- CdSb7As (P3m1, No. 156): r2SCAN+rVV10 density 6.74 g cm⁻³, decomposition energy (negative if stable) 69 meV/atom, E_coh per atom 2.63 eV atom⁻¹, N(E_F) 0.23 per eV per atom
- HgCdI4 (cadmium tetraiodomercurate) (P-4m2, No. 115): HSE06 theoretical VBM–CBM gap 2.44 eV
- SrGa2I4 (I4/mmm, No. 139): r2SCAN r2SCAN electronic dielectric constant 5.88
- LiBe3GaS5 (P1, No. 1): HSE06 theoretical VBM–CBM gap 4.18 eV
- Pb2SnIF5 (Cm, No. 8): r2SCAN optical permittivity ε_opt 4.23, frequency of the lowest Γ-point optical mode 34 cm^-1, highest zone-centre phonon wavenumber with the longitudinal-optical (LO) correction 393 cm^-1, smallest principal static dielectric constant 13.88
- ZnSnF6 (zinc hexafluorostannate) (R-3, No. 148): HSE06 theoretical VBM–CBM gap 6.36 eV
- Sc2NBr2 (P-3m1, No. 164): r2SCAN+rVV10 atomic volume 18.9 A^3/atom
- Tl2SrS2 (R-3m, No. 166): HSE06 theoretical VBM–CBM gap 2.13 eV
- Zr9Ga7 (P312, No. 149): r2SCAN magnetic moment 0.00 μB/atom
- K3TaF8 (potassium octafluorotantalate) (P6_3mc, No. 186): HSE06, of the electrons alone, at long wavelengths birefringence 0.004, refraction index 1.422
- antiperovskite Ti3AlN: r2SCAN+rVV10 theoretical VBM–CBM gap 0.00 eV
- Rb2I3Br (Cmcm, No. 63): r2SCAN+rVV10 density 3.81 g cm⁻³, E_coh per atom 2.44 eV atom⁻¹